First-principles data

Q: What does HSE give for VMoFe2As4 in Pm, No. 6?
A: The heat of formation is -0.32 eV per atom.